Simulation summary

When TiCa2GeO6 [P21/m] is calculated with r2SCAN, the ion-clamped dielectric constant is 4.76, the frequency of the lowest Γ-point optical mode is 137 cm-1, the highest zone-centre phonon wavenumber with the longitudinal-optical (LO) correction is 825 cm-1, the frequency of the softest polar mode is 151 cm-1 and the static birefringence Δn(0) is 1.81. When GaAsBr [P63/mmc] is calculated with r2SCAN+rVV10, the net magnetization is 0.0 μ_B/atom.